{"compound": "Hf3NiSi4", "space_group": "Pm", "method": "DFT-PBEsol", "density of electronic states g(E) within roughly 0.2 eV on either side of the Fermi level [states/eV per atom]": 0.463}
{"compound": "Al2BiNi4Sb", "space_group": "Pm", "system": "uniaxial strain ∥ [001]: -1%", "method": "DFT (LDA)", "density of electronic states g(E) within roughly 0.2 eV on either side of the Fermi level [states/eV per atom]": 0.387, "strain energy E_s [meV per atom]": 0.491, "tension-positive uniaxial stress [GPa]": -1.003}
{"compound": "RuCo", "space_group": "R-3m", "method": "RPBE", "remark": "not the ground state", "density of electronic states g(E) within roughly 0.2 eV on either side of the Fermi level [states/eV per atom]": 1.498, "average band velocity magnitude at E_F [10⁵ m/s]": 3.758, "electron spin polarization in an energy window around E_F [%]": -19.52, "largest local magnetic moment (spin contribution) [Bohr magnetons]": 1.389}
{"compound": "HfTe", "space_group": "P-6m2", "method": "DFT-r2SCAN", "density of electronic states g(E) within roughly 0.2 eV on either side of the Fermi level [states/eV per atom]": 0.130}
{"compound": "AuGaSeTe", "system": "nanosheet", "method": "rSCAN", "density of electronic states g(E) within roughly 0.2 eV on either side of the Fermi level [states/eV per atom]": 0.607}
{"compound": "LaNi2Ge2", "space_group": "I4/mmm", "method": "DFT (LDA)", "density of electronic states g(E) within roughly 0.2 eV on either side of the Fermi level [states/eV per atom]": 0.794}
{"compound": "W2GeSi3", "space_group": "Cm", "system": "+2% uniaxial strain along [001]", "method": "r2SCAN+rVV10", "density of electronic states g(E) within roughly 0.2 eV on either side of the Fermi level [states/eV per atom]": 0.092}
{"compound": "CoOPbSe", "space_group": "Cmcm", "method": "DFT-PBEsol", "density of electronic states g(E) within roughly 0.2 eV on either side of the Fermi level [states/eV per atom]": 0.587, "electron spin polarization in an energy window around E_F [%]": -50.67, "largest local magnetic moment (spin contribution) [Bohr magnetons]": 2.216}
{"compound": "HfSTe", "space_group": "P63mc", "method": "PBE+D3(BJ)", "remark": "doubtful", "density of electronic states g(E) within roughly 0.2 eV on either side of the Fermi level [states/eV per atom]": 0.281}
{"compound": "Ba2S6TiV", "space_group": "P-3m1", "method": "DFT-PBEsol", "remark": "doubtful", "density of electronic states g(E) within roughly 0.2 eV on either side of the Fermi level [states/eV per atom]": 0.334}
{"compound": "S (sulphur)", "space_group": "Pm-3m", "method": "DFT-r2SCAN", "density of electronic states g(E) within roughly 0.2 eV on either side of the Fermi level [states/eV per atom]": 0.440, "elastic stiffness c44 [GPa]": 13.37}
{"compound": "AlAsGaN", "space_group": "Pmm2", "method": "LAK", "density of electronic states g(E) within roughly 0.2 eV on either side of the Fermi level [states/eV per atom]": 0.111}
{"compound": "AgCoAl3", "space_group": "R3m", "method": "DFT-PBE", "density of electronic states g(E) within roughly 0.2 eV on either side of the Fermi level [states/eV per atom]": 0.654, "electron spin polarization in an energy window around E_F [%]": -34.01, "largest local magnetic moment (spin contribution) [Bohr magnetons]": 1.067, "orientationally averaged unscreened plasma frequency [eV]": 6.138, "Drude plasma frequency for light polarized in the basal plane [eV]": 6.169, "intraband plasma frequency ω_p (E ∥ c) [eV]": 6.076}
{"compound": "Co9Fe", "space_group": "P-6m2", "system": "uniaxial strain ∥ [1-100]: +3%", "method": "DFT-PBEsol", "density of electronic states g(E) within roughly 0.2 eV on either side of the Fermi level [states/eV per atom]": 0.941, "electron spin polarization in an energy window around E_F [%]": -63.28, "largest local magnetic moment (spin contribution) [Bohr magnetons]": 2.481}
{"compound": "MgNi2Sn", "space_group": "Fm-3m", "method": "DFT (LDA)", "density of electronic states g(E) within roughly 0.2 eV on either side of the Fermi level [states/eV per atom]": 0.482, "average band velocity magnitude at E_F [10⁵ m/s]": 6.716}
{"compound": "NiW2", "space_group": "Fm-3m", "method": "DFT-PBE", "density of electronic states g(E) within roughly 0.2 eV on either side of the Fermi level [states/eV per atom]": 1.252, "average band velocity magnitude at E_F [10⁵ m/s]": 3.528}
{"compound": "CsCl-type AgMg", "method": "WC", "density of electronic states g(E) within roughly 0.2 eV on either side of the Fermi level [states/eV per atom]": 0.285, "average band velocity magnitude at E_F [10⁵ m/s]": 12.86, "orientationally averaged unscreened plasma frequency [eV]": 8.504, "⟨ρλ⟩ (orientational average) [10⁻¹⁶ Ω m²]": 9.133}
{"compound": "W7Ru", "space_group": "P-4m2", "method": "DFT-PBE", "remark": "doubtful", "density of electronic states g(E) within roughly 0.2 eV on either side of the Fermi level [states/eV per atom]": 0.704}
{"compound": "IrLi", "space_group": "P-6m2", "system": "[0001]–[11-20] shear strain: +2.25%", "method": "revTPSS", "density of electronic states g(E) within roughly 0.2 eV on either side of the Fermi level [states/eV per atom]": 0.633, "strain energy E_s [meV per atom]": 0.574, "tangential stress [GPa]": 0.612}
{"compound": "ZnGeN2 (zinc germanium nitride)", "space_group": "P-6m2", "system": "using the ZnSiN2 cell parameters", "method": "PBE+D3", "density of electronic states g(E) within roughly 0.2 eV on either side of the Fermi level [states/eV per atom]": 0.368, "average band velocity magnitude at E_F [10⁵ m/s]": 3.239}
{"compound": "Co2PdPt", "space_group": "P21/m", "system": "using the Co2PdNi cell parameters", "method": "DFT-r2SCAN", "density of electronic states g(E) within roughly 0.2 eV on either side of the Fermi level [states/eV per atom]": 0.812, "electron spin polarization in an energy window around E_F [%]": -66.34, "largest local magnetic moment (spin contribution) [Bohr magnetons]": 1.963}
{"compound": "In2GaSb3", "space_group": "P-3m1", "method": "vdW-DF-C09", "density of electronic states g(E) within roughly 0.2 eV on either side of the Fermi level [states/eV per atom]": 0.584}
{"compound": "AuCu3-type In3Y", "space_group": "Pm-3m", "method": "DFT-r2SCAN", "density of electronic states g(E) within roughly 0.2 eV on either side of the Fermi level [states/eV per atom]": 0.420, "average band velocity magnitude at E_F [10⁵ m/s]": 7.553, "Voigt–Reuss–Hill shear modulus [GPa]": 28.80, "Hill Young's modulus E_H [GPa]": 74.56, "elastic stiffness c11 [GPa]": 98.17, "elastic stiffness c12 [GPa]": 41.57}
{"compound": "Cd2ClSb", "space_group": "P3m1", "method": "DFT-PBEsol", "density of electronic states g(E) within roughly 0.2 eV on either side of the Fermi level [states/eV per atom]": 0.229, "average band velocity magnitude at E_F [10⁵ m/s]": 6.419}
{"compound": "CoFeMnSn", "space_group": "F-43m", "system": "uniaxial strain ∥ [110]: -0.75%", "method": "DFT-PBEsol", "density of electronic states g(E) within roughly 0.2 eV on either side of the Fermi level [states/eV per atom]": 0.801, "average band velocity magnitude at E_F [10⁵ m/s]": 1.584, "electron spin polarization in an energy window around E_F [%]": 70.55, "largest local magnetic moment (spin contribution) [Bohr magnetons]": 2.819, "strain energy E_s [meV per atom]": 0.508, "tension-positive uniaxial stress [GPa]": -1.638}
{"compound": "ZnCdAl", "space_group": "P4mm", "system": "-1% uniaxial strain along [110]", "method": "PBE+D3(BJ)", "density of electronic states g(E) within roughly 0.2 eV on either side of the Fermi level [states/eV per atom]": 0.280, "average band velocity magnitude at E_F [10⁵ m/s]": 10.38, "strain energy E_s [meV per atom]": 0.666, "tension-positive uniaxial stress [GPa]": -0.979}
{"compound": "B2 PdAl", "space_group": "Pm-3m", "system": "at 10 GPa", "method": "DFT-PBEsol", "density of electronic states g(E) within roughly 0.2 eV on either side of the Fermi level [states/eV per atom]": 0.310, "average band velocity magnitude at E_F [10⁵ m/s]": 9.872}
{"compound": "GaAlNP", "space_group": "Pmm2", "system": "-1% biaxial strain in the (001) plane", "method": "r2SCAN+D3(BJ)", "remark": "doubtful", "density of electronic states g(E) within roughly 0.2 eV on either side of the Fermi level [states/eV per atom]": 0.024}
{"compound": "PtSTe3Ti", "system": "nanosheet, ε_biax = -0.75% in plane", "method": "r2SCAN+rVV10", "density of electronic states g(E) within roughly 0.2 eV on either side of the Fermi level [states/eV per atom]": 0.222}
{"compound": "CoPtRuSi6", "space_group": "Imm2", "system": "+1.5% (100) biaxial strain", "method": "DFT-PBE", "density of electronic states g(E) within roughly 0.2 eV on either side of the Fermi level [states/eV per atom]": 0.256, "strain energy E_s [meV per atom]": 5.553, "mean biaxial stress (tension positive) [GPa]": 3.995}
{"compound": "ZrTiS2Se2", "space_group": "Pm", "system": "-1.2% biaxial strain in the (100) plane", "method": "PBE+D3(BJ)", "density of electronic states g(E) within roughly 0.2 eV on either side of the Fermi level [states/eV per atom]": 0.161, "strain energy E_s [meV per atom]": 3.257, "mean biaxial stress (tension positive) [GPa]": -1.760}
{"compound": "RuNi", "space_group": "P4/mmm", "system": "+3% uniaxial strain along [100], other dimensions held", "method": "DFT (LDA)", "density of electronic states g(E) within roughly 0.2 eV on either side of the Fermi level [states/eV per atom]": 1.381, "average band velocity magnitude at E_F [10⁵ m/s]": 3.735, "strain energy E_s [meV per atom]": 13.93, "tension-positive uniaxial stress [GPa]": 12.38}